First-principles data

According to r2SCAN+rVV10, the (010) surface of Tl2Se2S (Cmc21) has an IP of 4.3 eV.

According to r2SCAN+U, the (1 1 0) surface plane of α-MnMoO4-type VCrO4 (C2/m) has an IP of 6.4 eV.

At the r2SCAN+rVV10 level, the (1 0 0) surface plane of orthorhombic BiSbS3 (Pnma) shows an IP of 5.8 eV.

At the r2SCAN+rVV10 level, the (110) surface of PaCl5 (C2/c) shows an IP of 8.3 eV.

At the r²SCAN level, the (0001) surface plane of strontium vanadate fluorapatite (V3Sr5O12F) shows an IP of 6.0 eV.

According to r²SCAN, the (01-12) surface plane of rhombohedral La2C3N6 (R-3c) has an IP of 5.7 eV.

According to r²SCAN, the (0001) surface plane of rhombohedral GeCl (R-3m) has an IP of 6.3 eV.

According to r2SCAN+rVV10, the (1 0 2) surface plane of tetragonal ordered CdTe0.25Se0.75 (I-42m) has an IP of 5.8 eV.